{"compound": "the reaction MoO2Cl2* → MoO2Cl* + Cl* on Si-terminated Mo3Si(110) precovered with 5.9 I per nm²", "system": "1.35 nm² cell", "method": "harmonic transition-state theory on RPBE//rev-vdW-DF2", "remark": "the barrier may be far too high, as the path may not begin at the reactant's lowest pose; the layer rearranges into a higher form than its reference, and a lower one may exist; may be too fast, as any rise to the separated fragments isn't counted; the reactant is unbound in this method, so this means little", "log10 k_fwd (s⁻¹) at 200 °C": -2.1, "log10 k_fwd (s⁻¹) at 300 °C": 0.5, "log10 k_fwd (s⁻¹) at 400 °C": 2.2}
{"compound": "reaction Mo((CH3)3CN)2Cl2* → Mo(CH3C(CH2)(CH3)N)((CH3)3CN)Cl2* + H* on Mo(110) precovered with 9.1 NH per nm²", "system": "1.75 nm² surface supercell", "method": "harmonic transition-state theory on rev-vdW-DF2", "remark": "this method missed its lab check on clean surfaces' barriers; the layer rearranges into a higher form than its reference, and a lower one may exist; the layer has a lower arrangement that the search missed; may be too fast, as any rise to the separated fragments isn't counted", "log10 k_fwd (s⁻¹) at 200 °C": 3.7, "log10 k_fwd (s⁻¹) at 300 °C": 5.3, "log10 k_fwd (s⁻¹) at 400 °C": 6.4}